[HSE06] triclinic Li1 Na2 P7 (No. 2): calculated Eg = 2.8 eV
[r²SCAN] monoclinic Al1 O6 Rh1 Sr2 (No. 8), (010) surface plane: ionization potential = 5.5 eV
[r²SCANh, of the electrons alone, at long wavelengths] rhombohedral silver tantalate (No. 167): Δn = 0.006, refractive index (RI) = 2.338
[r²SCAN] monoclinic Ag2 As2 O12 Si1 Th1 Zn2 (No. 15), (010) surface plane: γ_surf = 0.5 J/m²
[r²SCAN] Mg4FeRh5 (P4/mmm), (001) surface: γ_surf = 1.7 J/m²
[r²SCAN+rVV10] TaRhGe (F-43m), temperature: 300, grain: 20: κph ∥ c (300 K, BTE, r2SCAN) = 30.16 W/(m·K)
[Boltzmann transport with scattering in proportion to the density of states (r²SCAN's bands fitted to HSE06's, with spin-orbit coupling)] trigonal Cu3 O2 Rb1 (No. 164), temperature: 600, bands: hse06, doping: 21: Seebeck coefficient at 600 K and an electron concentration of 10²¹ cm⁻³ with a scattering rate proportional to the density of states = -59 μV/K, Seebeck coefficient at 600 K and a hole concentration of 10²¹ cm⁻³ with a scattering rate proportional to the density of states = 93 μV/K
[Boltzmann equation in the hybrid HSE06] orthorhombic disilicon dinitride oxide (No. 60), temperature: 300: mean phonon thermal conductivity at 300 K from Boltzmann transport with the HSE06 hybrid functional = 68.15 W/(m·K), phonon thermal conductivity κph at 300 K in the direction of poorest heat conduction, calculated with HSE06 = 52.8 W/(m·K), κL,max/κL,min at 300 K (HSE06, BTE) = 1.49, average phonon linewidth-to-frequency ratio at 300 K from the Boltzmann transport equation with HSE06 = 0.39 %, wave-like tunneling fraction of κL at 300 K from the Boltzmann transport equation with HSE06 = 0.57 %